First-principles data

| crystal | symmetry | system | functional | nearest-neighbor Ti-P distance (charge state 0) [Å] | off-center distance of the Ti dopant, charge state 0 [Å] | nearest-neighbor Ti-P distance (charge state -1) [Å] | off-center distance of the Ti dopant, charge state -1 [Å] |
|---|---|---|---|---|---|---|---|
| indium aluminum phosphide InAlP2 | No. 115 | substitutional titanium on the aluminum site | DFT (r2SCAN) | 2.45 | 0.00 | 2.47 | 0.01 |